Calculated properties

| Compound | Space group | System | Theory | Remark | Isotropic ²⁹Si hyperfine parameter A_iso [MHz] | ²⁹Si anisotropic hyperfine parameter b (with A∥ = a + 2b) [MHz] |
|---|---|---|---|---|---|---|
| diamond cubic elemental silicon | Fd-3m | As_Si–N_i center, charge +1, spin 1/2, about C1 symmetry, nucleus: Si with 4 Si at 2.33 to 2.36 Å, 3.72 Å from the atom with the most spin, the higher in isotropic coupling's size of 2 such | hybrid DFT (HSE06) | this charge is never the stable one; the isotropic part lacks core polarization | -25.5 | -3.54 |